DFT-LDA gives Mn2SeTe (space group R3m, #160) (magnetic ordering: ferromagnetic) (remark: doubtful) an electronic density of states near the Fermi level (within about 0.4 eV) of 0.551 states/eV per atom and a degree of spin polarisation around EF of -36.65 %.